[r2SCAN ΔSCF] amorphous In-Ga-Zn-O (In:Ga:Zn = 2:3:1), O atom (neighbours Ga at 1.80 Å (which has 4 O), In at 2.08 Å (5 O), In at 2.12 Å (6 O); 4.0 Å from the defect) at an O vacancy holding two H (charge 0; as two H on metals; the missing O was bonded to 1 In and 2 Ga; nearest metals In at 1.9 Å, Ga at 2.0 Å, Ga at 2.5 Å, Ga at 3.2 Å and Ga at 3.6 Å) (remark: not checked against measurements; a learned potential made the glass; includes a lasting rearrangement of the glass): ΔBE(O 1s) relative to the O mean in the defect-free film = -0.03 eV
[r2SCAN+rVV10] a-InGaZnO₄ surface at a coverage of 6.9 OH/nm², band of the Ti-Cl stretch of Cl bonded to Ti (mixed with the Ti-Cl stretch of Cl bonded to Ga and Ti; Zn-O stretch of OH bonded to two Zn; the lower in wavenumber of 2 such; one mode per cell) at the reacting site after the step O-H* + TiCl4 → O-TiCl3* + HCl, 1.2 nm² cell (remark: one small patch, and a learned potential made the glass; the product may have lower forms): bond length averaged over the stretching bonds = 2.305 Å, Cartesian IFC between the bonded atoms in the bond direction = 7.8 eV/Å²